Computed values

Task: estimate the LAK on r2SCAN geometries result for an In atom (bonded to 5 O; 3.40 Å from the defect) at interstitial H (charge -1; as H on metal; nearest metals Zn at 1.8 Å, In at 2.0 Å, Ga at 2.8 Å, Ga at 3.1 Å and In at 3.2 Å) in a-InGaZnO4 (remark: such values missed their lab check, which had only other elements; a learned potential made the glass; usually not the lowest form at this charge).
Answer: quadrupole coupling C_Q of ¹¹⁵In 195 MHz

Task: estimate the HSE06 on r2SCAN geometries result for an In atom (neighbours O at 2.00, 2.11, 2.13, 2.22 and 2.46 Å; nearest metal Ga at 2.89 Å; 2.68 Å from the defect) at an O vacancy (charge +2; the missing O was bonded to 2 In and 1 Zn; nearest metals Zn at 2.2 Å, In at 2.3 Å, In at 2.7 Å, Zn at 3.2 Å and In at 3.3 Å) in amorphous In-Ga-Zn-O (In:Ga:Zn = 5:1:3) (remark: such values missed their lab check, which had only other elements; a learned potential made the glass).
Answer: quadrupole coupling C_Q of ¹¹⁵In -394 MHz and field-gradient asymmetry η 0.47

Q: What does LAK on r2SCAN geometries give for an In atom (bonded to 6 O; 3.78 Å from the defect) at an O vacancy (charge +2; the missing O was bonded to 2 In and 1 Ga; nearest metals In at 2.1 Å, Ga at 2.5 Å, In at 2.6 Å, In at 3.2 Å and In at 3.3 Å) in amorphous In-Ga oxide (In:Ga = 1:1) (remark: such values missed their lab check, which had only other elements; a learned potential made the glass; includes a lasting rearrangement of the glass)?
A: The quadrupole coupling C_Q of ¹¹⁵In is 180 MHz.

Task: estimate the r2SCAN with semicore states result for an In atom (bonded to 5 O at 2.07 to 2.21 Å) in amorphous In-Ga-Zn-O (In:Ga:Zn = 2:3:1) (defect-free, quenched sample 1) (remark: such values missed their lab check, which had only other elements; a learned potential made the glass).
Answer: quadrupole coupling C_Q of ¹¹⁵In -160 MHz